Calculated properties

1. Sr2HfMoO6 [Fm-3m, #225]: HSE06 calculated electronic band gap 0.00 eV
2. Ag2CaSnO4 [P2/m, #10], at the lattice parameters of K2CaSnO4: r2SCAN+D3(BJ) (remark: doubtful: the gap is so narrow that the bands may be crossed or inverted) calculated electronic band gap 0.12 eV
3. CdGaSbSe [R3m]: evGW@r2SCAN calculated electronic band gap 1.13 eV
4. YPd2P2 [P4/nmm, #129]: LDA calculated electronic band gap 0.00 eV
5. C2H4S2 [Pna2_1, #33], 1.5 GPa: rVV10 calculated electronic band gap 1.71 eV
6. ScAuSn5 [P4/mmm, #123], at the lattice parameters of ScAuIn5: r2SCAN+SOC calculated electronic band gap 0.00 eV
7. Ta5Al3 [I4/mcm, #140], at the lattice parameters of Ta5Ga3: PBEsol calculated electronic band gap 0.00 eV
8. Ta4Au [Fmmm]: optB88-vdW calculated electronic band gap 0.00 eV
9. WTi4C5 [R3m, #160]: r2SCAN calculated electronic band gap 0.00 eV
10. C5H2BrI2N [P2_1/c, #14]: PBEsol+D3(BJ) calculated electronic band gap 2.60 eV
11. double perovskite LiLa2NbO6, +0.5% [001] uniaxial strain: HSE06 calculated electronic band gap 5.11 eV
12. Cu2MgCl4 [Aem2, #39], 2 GPa: HSE06 calculated electronic band gap 3.01 eV